Calculated properties

compound & symmetry & system & method & remark & result \\
\hline
hydroxylated monoclinic ZrO$_2$ (001) facet with 7.5 μ-OH groups per nm² & - & surface Zr atom (bonded to 6 O, and to N of the adsorbate; 1.1 Å below the adsorbate-free surface's top heavy atom) beside the adsorbed product of the step O-H* + Ta(NMe2)5 → O-Ta(NMe2)4* + HNMe2, at a coverage of 0.93/nm² & r2SCAN ΔSCF on r2SCAN+rVV10 geometries & its lab check passed, but had no case like this; its calibration, in a metal, may not carry over; the product may have lower forms; less sure for a transition metal in a compound & E$_B$(Zr 3d5/2) (adsorbate-free surface E$_{vac}$ = 0, calibrated to one experimental line) 186.63 eV \\
alpha-Ge & - & substitutional vanadium dopant, at the measured lattice, charge -1, spin 1, about Td symmetry, nucleus: Ge with 4 Ge at 2.44 to 2.45 Å, 6.19 Å from the atom with the most spin, mean of 12 alike & HSE06 hybrid DFT & the isotropic part lacks core polarization & ⁷³Ge A-tensor principal component with the smallest absolute value 1.28 MHz; principal HFCC A(⁷³Ge), intermediate in magnitude 1.32 MHz; ⁷³Ge principal hyperfine coupling constant (largest in magnitude) 1.66 MHz \\
amorphous In-Ga-Zn oxide (In:Ga:Zn = 2:3:1) & - & O atom (neighbours Ga at 1.83 Å (which has 4 O), Zn at 1.93 Å (4 O), Zn at 2.02 Å (4 O), Zn at 2.19 Å (5 O)), defect-free, quenched sample 2, 1 eV broadening, energy scale calibrated to ZnO's measured peak & r2SCAN with half a core hole & such values missed their lab check; a learned potential made the glass & photon energy at which the O K-edge absorption cross section first reaches 0.25 Mb 532.95 eV; O K-edge XAS centroid (528–548 eV) 538.76 eV; O K-edge XAS peak position (1st of 3 peaks) 535.9 eV; absorption peak position E$_{peak}$ at the O K edge (peak 2 of 3) 537.4 eV; O K-edge XAS peak energy E$_{peak}$ (3rd of 3) 543.0 eV \\
amorphous InGaZnO4 of low density (5.24 g/cm³) & - & Ga atom (neighbours O at 1.81, 1.87 and 1.87 Å; nearest metal Ga at 2.92 Å; 2.26 Å from the defect) with the most spin in its sphere at an O vacancy holding one H (charge 0; as H on metal; the missing O was bonded to 2 Ga and 1 Zn; nearest metals Ga at 1.7 Å, Zn at 2.0 Å, Ga at 2.3 Å, Zn at 3.0 Å and Zn at 3.4 Å) & HSE06 on r2SCAN geometries & not checked against measurements; a learned potential made the glass; it may ionize in a larger cell; this method's Ga and In couplings were 30 to 70% too small in two measured radicals; the isotropic part lacks core polarization; this form is never the stable one in HSE06 & a$_{iso}$ for ⁶⁹Ga 995 MHz; smallest-magnitude ⁶⁹Ga A-tensor principal value 939 MHz; gallium-69 principal hyperfine parameter A of intermediate magnitude 942 MHz; largest-magnitude principal value of the ⁶⁹Ga hyperfine tensor 1103 MHz \\
Co & P6$_3$/mmc & under uniaxial tension along [2$\bar{1}$$\bar{1}$3], all other stress components relaxed & DFT (PBEsol) & - & E$_{strain}$ at tensile strain ε = 1% 1.0 meV/atom; E$_{strain}$ at tensile strain ε = 2.5% 6.3 meV/atom; E$_{strain}$ at tensile strain ε = 5% 23.2 meV/atom; E$_{strain}$ at tensile strain ε = 7.5% 47.9 meV/atom \\
lone gallium adatom on otherwise adsorbate-free β-Si$_3$N$_4$(0001) & - & - & r2SCAN+rVV10 & this method missed its lab check on metal adatoms; the adatom is metastable, as it's lower once it enters or rearranges the surface; the surface is metastable, as it has a lower form & energy of adsorption from the free atom (negative for stable adsorption) -3.165 eV \\
RP-structured Ca$_5$Sn$_4$O$_{13}$ & - & stress-free crystal, space group 36 (Cmc21), undistorted RP cell directions, a no longer than b & DFT-LDA & not checked against measurements & ⟨B–X–B⟩ angle (B = octahedral cation, X = bridging anion) 145.0 degrees; maximum deviation of the cell angles from 90° 2.0 degrees \\
Ir(hfac)* + H* to Ir* + Hhfac* on iridium(111) & - & Hhfac: hexafluoroacetylacetone (enol), hfac: hexafluoroacetylacetonate & harmonic transition-state theory on optB88-vdW//rev-vdW-DF2 & the same calculation in rev-vdW-DF2 missed its lab check on barriers; only an estimate, as no saddle converged & log10 of the site-normalized forward rate constant in s⁻¹ at unit coverages, 200 °C -5.2; log10 of the site-normalized forward rate constant in s⁻¹ at unit coverages, 300 °C -2.5; log10 of the site-normalized forward rate constant in s⁻¹ at unit coverages, 400 °C -0.5; log10 of the reverse rate constant in s⁻¹ at 300 °C, per site at unit coverages 4.4 \\
S* on Sc-terminated ScSi(010) & - & c < a < b axes, S loading 1.7 atoms/nm², energetically preferred site & r2SCAN+rVV10 on rescaled rev-vdW-DF2 geometries & the same calculation in rev-vdW-DF2 missed its lab check on pure metals & reaction energy for H$_2$S(g) → S(ads) + H$_2$(g) (negative if exothermic) -2.29 eV \\
clean Ru(0001) surface & - & band of the Ru-C stretch of CH bonded to two C, Pt and Ru (mixed with the skeletal bend at CH bonded to two C, Pt and Ru; 2 modes per cell) at the reacting site after the step Pt(MeCp)Me3 → C9H15Pt* + H* (Pt(MeCp)Me3 dissociates at a C-H bond of the ring's methyl), 1.0 nm² surface cell & DFT (PBEsol) & the product may have lower forms & average length of the bonds undergoing the stretching vibration 2.209 Å \\
interstitial oxygen near the HfSiO$_4$/Si(001) heterointerface & - & 0.8 Å into the amorphous HfSiO4 from interface 2, the lower (001) face of Si against HfSiO4, bonded to 2 Hf at charge 0, bonded to 1 Hf + 1 Si at charge -2 & HSE06 hybrid DFT & one site in one model; includes a wider rearrangement of the stack; the defect moves or rebonds away from this site; its depth differs with its charge; this method missed its lab check & (0/-2) charge transition level above the Si VBM 0.61 eV; energy from the 0/-2 defect level up to the conduction band minimum of silicon 0.52 eV; defect level (0/-2) above E$_V$ of a-HfSiO$_4$ 3.87 eV; E$_c$ − E(0/-2), amorphous HfSiO$_4$ 2.03 eV \\
α-cristobalite SiO2(101) with 4.9 single silanols per nm² & - & C atom (in C8H17CoN2; bonded to 3 H and C; C-C 1.52 Å; one of 4 alike) of the adsorbed product of the step O-H* + Co(iPr-amd)2 → O-Co(iPr-amd)* + HiPr-amd (iPr-amd = N,N'-diisopropylacetamidinato), coverage 0.61 per nm² & r2SCAN+rVV10 & the product may have lower forms & interatomic distance between bonded C and H atoms 1.09 Å; height z (z = 0 at the top heavy atom of the adsorbate-free surface) 2.9 Å \\
IrSi & Pnma & dissolved Li, rich limits set by the pure elements or spontaneous vacancies, ignoring other compounds & RPBE on r2SCAN geometries & the same calculation in r2SCAN missed its lab check & equilibrium activation energy for diffusion by the Si vacancy mechanism, relative to its most stable site (Ir-rich limit) 2.52 eV; equilibrium E$_a$ for Si-vacancy-assisted diffusion from the ground-state site, Si-rich 6.50 eV \\
gaseous SnMeEt & - & name: ethyl(methyl)tin & binary-encounter-Bethe (BEB) theory on G0W0 levels//ωB97X-D3(BJ) & not checked against measurements & total electron-impact ionization cross section at 8 eV 0.0132 Å²; total electron-impact ionization cross section at 10 eV 0.748 Å²; total electron-impact ionization cross section at 12 eV 1.68 Å²; total electron-impact ionization cross section at 15 eV 3.44 Å²; total electron-impact ionization cross section at 20 eV 6.95 Å²; total electron-impact ionization cross section at 30 eV 11.4 Å² \\
GeO2 on Ge(001) & - & Ge atom (bonded to 3 O at 1.78 to 1.83 Å and 1 Ge at 2.77 Å; 1.4 Å from the defect's centre; 3.8 Å into the amorphous GeO2 from the interface) at an O vacancy (charge 0; 3.5 Å into the amorphous GeO2 from the interface) in a stack & HSE06 hybrid DFT & one small model of the interface & ground-state IAO charge of Ge 1.27 e \\
substitutional Mg on an Ga site near the amorphous HfO$_2$/amorphous InGaZnO$_4$ interface & - & 3.1 Å deep in a-InGaZnO$_4$, measured from interface 1 & HISS & one site in one model; includes a wider rearrangement of the stack; involves a charge at which the stack's own anions bond to each other; the same calculation in HSE06 missed its lab check & defect level (+1/-1) above E$_V$ of a-InGaZnO$_4$ 1.94 eV \\